Sr2InAuN2 (space group P4mm) was studied in HSE06 (remark: doubtful: it includes the strain energy of another functional's geometry), where its SrInN–SrAuN mixing energy (P4/nmm endmembers as reference) equals -38.15 meV/atom. Within rMS-RPBEl, Sr4InAu3N4 (space group I4mm) (remark: doubtful: it includes the strain energy of another functional's geometry) is found to have a SrInN–SrAuN mixing energy (P4/nmm endmembers as reference) of -16.10 meV/atom.